First-principles data

compound & space group & system & theory & mean distance to the nearest neighbour [Å] & distance between the film's outermost nuclei [Å] & shortest distance between two atoms [Å] \\
\hline
(100) ε-Ag3Sn surface & Pmmn & thickness t = 7.2 Å & PBEsol & 2.913 & 5.047 & 2.850 \\